At the r²SCAN level, the (100) surface of ScRhPtIn (I-4m2) (6.4 Å film) shows an electronic density of states near the Fermi level (within about 0.2 eV) of 0.516 states/eV per atom.

At the LDA level, the Ni2CuAl2 (11-20) surface (R3m, No. 160) (9.3-Å-thick slab) shows an electronic density of states near the Fermi level (within about 0.2 eV) of 0.595 states/eV per atom.

At the r²SCAN+SOC level, PuIn (P4/mmm, No. 123) shows an electronic density of states near the Fermi level (within about 0.2 eV) of 1.561 states/eV per atom, a maximum atom-resolved spin moment of 5.411 Bohr magnetons and a magnitude of the largest atomic orbital magnetic moment of 1.655 Bohr magnetons.

At the WC level, the (10-10) surface of La3MnGa3Ge2 (P-62m) (18.7 Å film) (remark: not the ground state) shows an electronic density of states near the Fermi level (within about 0.2 eV) of 0.617 states/eV per atom, a spin polarization around the Fermi energy of -24.54 % and a maximum atom-resolved spin moment of 3.058 Bohr magnetons.

At the HSE level, the La3As2S (010) surface (Immm, No. 71) (9.0-Å-thick slab) shows an electronic density of states near the Fermi level (within about 0.2 eV) of 0.232 states/eV per atom.

According to WC, the WMo2Cr (110) surface (P4/mmm, No. 123) (8.7-Å-thick slab) has an electronic density of states near the Fermi level (within about 0.2 eV) of 1.007 states/eV per atom.

At the BEEF-vdW level, the Nb3WMo2 (010) surface (Cm, No. 8) (9.6-Å-thick slab) shows an electronic density of states near the Fermi level (within about 0.2 eV) of 1.093 states/eV per atom.

At the r²SCAN level, the VRuAg2 (101) surface (P4/nmm, No. 129) (8.6-Å-thick slab) shows an electronic density of states near the Fermi level (within about 0.2 eV) of 0.453 states/eV per atom.

At the HSE level, the Pd3Au2In2Sn (11-20) surface (R3m, No. 160) (11.1-Å-thick slab) (remark: doubtful: the cells may differ in a second way, such as a distortion that only some of them made, so their differences needn't come from the stated change) shows an electronic density of states near the Fermi level (within about 0.2 eV) of 0.280 states/eV per atom.

According to GGA-PBEsol, the Zr2Ti2VN5 (110) surface (I4mm, No. 107) (8.7-Å-thick slab) has an electronic density of states near the Fermi level (within about 0.2 eV) of 0.489 states/eV per atom.

At the PBEsol+SOC level, Fe4CoAl2 (R-3m, No. 166) shows an electronic density of states near the Fermi level (within about 0.2 eV) of 0.880 states/eV per atom, a maximum atom-resolved spin moment of 2.044 Bohr magnetons and a magnitude of the largest atomic orbital magnetic moment of 0.045 Bohr magnetons.

According to mBEEF, the YRuSn3 (100) surface (I4mm, No. 107) (7.0-Å-thick slab) (remark: doubtful: the cell's symmetry or starting geometry may have kept it from a lower structure) has an electronic density of states near the Fermi level (within about 0.2 eV) of 0.642 states/eV per atom.

At the r²SCAN level, the (11-20) surface of Sc4C2F (R-3m) (8.2 Å film) shows an electronic density of states near the Fermi level (within about 0.2 eV) of 0.628 states/eV per atom.

According to GGA-PBEsol, the CuSn2 (111) surface (Fm-3m, No. 225) (18.5-Å-thick slab) has an electronic density of states near the Fermi level (within about 0.2 eV) of 0.427 states/eV per atom.

According to HSE, the NbV2 (10-10) surface (P6_3/mmc, No. 194) (4.4-Å-thick slab) has an electronic density of states near the Fermi level (within about 0.2 eV) of 0.942 states/eV per atom.

At the GAM level, the Fe3Co2 (101) surface (P4/mmm, No. 123) (11.0-Å-thick slab) shows an electronic density of states near the Fermi level (within about 0.2 eV) of 0.647 states/eV per atom, a spin polarization around the Fermi energy of -58.50 % and a maximum atom-resolved spin moment of 3.077 Bohr magnetons.